Computed values

1. Ni substituting for Rh at the Σ5 (310)[001] symmetric tilt grain boundary in RhAl with the CsCl structure, one solute atom per 0.84 nm²: RPBE (remark: not checked against measurements) solute binding energy at the most stable site relative to a substitutional site in bulk RhAl, negative if bound -0.56 eV
2. Ti_Al at the RhAl(110)/α-quartz SiO2(0001) coincidence interface with O-terminated SiO2, one solute atom per 1.25 nm², matched at 10:6 surface cells, rotated by 0°, SiO2 strained by 0.9% and -1.1%: RPBE (remark: not checked against measurements; an idealized interface, with no sites tried inside the SiO2; the partner has distorted) solute binding energy at the most stable site relative to a substitutional site in bulk RhAl, negative if bound -0.78 eV